First-principles data

| Compound | Symmetry | Method | Remark | Energy of mixing from Sr2InAu3Sn4 and Sr2InAu3Ge4 in the P-4m2 structure [meV/atom] |
|---|---|---|---|---|
| Sr4In2Au6Sn7Ge | I-42m | optPBE-vdW | doubtful: the cell and its end members may not have kept one structure | 8.271 |